Simulation summary

We ran rev-vdW-DF2 on the CH3CHC(O)CCHC/Mo(110) adsorption system and found that its net adsorbate charge (Bader partitioning of the electron density) is -2.12 e, its ΔΦ (after minus before adsorption) at one adsorbate per 1.12 nm² is -0.37 eV and its highest adsorbate normal-mode frequency (harmonic approximation) is 3013 cm^-1.
When a Pca2_1 Hf0.5Zr0.5O2 (111) slab in vacuum (2 cation layers) (P ∥ c, alternating Hf/Zr planes, 4 H2O(ads)/45 Å² on each face) is calculated with r2SCAN+rVV10 (remark: not checked against measurements), the energy of the parent bulk crystal relative to the bulk monoclinic (P21/c) phase is 38.7 meV per cation.